With r²SCAN+U, we obtain for MgCoSn2V3(PO4)6 (space group P1, no. 1) an effective mass of holes at an angle of 6° to [1−1−1] of 15 m_0.